Computed values

Within r2SCAN+rVV10, a full inhibitor layer of hexafluoroacetylacetone (enol) (bound by Hhfac → C5HO2F6* + ½ H2) on clean Cu(111) (1.48 nm² cell, 2.7 molecules per nm²) is found to have a mean d_O-Cu at the adsorbate-surface interface of 2.11 Å, an average Bader charge on each molecule's largest adsorbed fragment of -0.85 e and a change in the surface-normal dipole moment per cell compared with the uninhibited surface, positive if its positive end is on the vacuum side of 0.16 e Å.